underdense amorphous InGaZnO4 of density 5.24 g/cm³, O atom (bonded to 1 In, 1 Ga and 1 Zn; 3.54 Å from the defect) at interstitial H (charge +1; as a hydroxyl; nearest metals Zn at 2.5 Å, In at 2.7 Å, Ga at 3.2 Å, Ga at 3.4 Å and Zn at 3.5 Å) by r²SCAN (remark: such values missed their lab check; a learned potential made the glass) → electric quadrupole coupling constant C_Q of the O-17 nucleus 4.07 MHz, asymmetry parameter η of the electric field gradient tensor 0.63